Simulation summary

FeRhSb₆ (C2/m) by r2SCAN+rVV10 → shear modulus of elasticity 57 GPa, Young's modulus of elasticity 141 GPa
Gd16Bi15SbO48 (R3) by r2SCAN → volume 15.9 Å^3/atom
Ga₇Sb(BF₄)₈ (I4̄2m) by HSE06 → computed E_gap 1.88 eV
Mg₁₇Al₁₁Pb (Cm), (110) slab by r2SCAN (remark: on the MgAl side of (110), next to Mg) → dissociation barrier of adsorbed NH₃ (r2SCAN) 1.30 eV, activation barrier E_a for dissociative adsorption of NH₃(g) calculated with the r2SCAN functional 0.40 eV, adsorption energy ΔE_ads of NH₃ dissociated into neighboring fragments, calculated with r2SCAN -1.45 eV, r2SCAN transition-state energy for NH₃ dissociation 0.395 eV